Calculated properties

## CsVSeS$_2$ (P$\bar{1}$, triclinic)
r2SCAN+rVV10 results
abs(C$_Q$) for V: 6.45 MHz
highest zero-field quadrupole resonance frequency of the V nuclei: 1.37 MHz
electric field gradient V$_{zz}$ at Se: 46.5 ×10²¹ V/m²
EFG asymmetry parameter η at the Se site: 0.23

## Mg$_6$Pd$_2$Ga (Immm, orthorhombic)
r²SCAN results
reflectivity at 450 nm: 72 %
reflectivity at 550 nm: 77 %
reflectivity at 633 nm: 80 %
reflectivity at 650 nm: 79 %

## langasite-type Ba$_3$Zn$_3$(TeO$_6$)(PO$_4$)$_2$
r²SCAN results
conduction-band density-of-states effective mass: 0.53 m_0
effective density of states at the conduction band edge at 300 K: 9.6e+18 cm^-3
gap to the next-higher conduction band: 1.80 eV
effective mass (holes): 4.4 m_0
m*$_{DOS}$,h: 6.7 m_0
N$_v$ at 300 K: 4.3e+20 cm^-3

## LaRhIr$_2$B$_2$ (Cmmm, orthorhombic)
r²SCAN results
avg. Bader vol. (La): 17.9 Å^3
avg. Bader vol. (Rh): 15.4 Å^3
avg. Bader vol. (Ir): 17.3 Å^3
avg. Bader vol. (B): 7.5 Å^3